Computed values

Ag1 Au3 In1 La1 (R3m) | r2SCAN+D3(BJ) (remark: doubtful: it includes the strain energy of another functional's geometry) | energy of mixing from LaAg4In and LaAu4In in the F-43m structure -25.11 meV/atom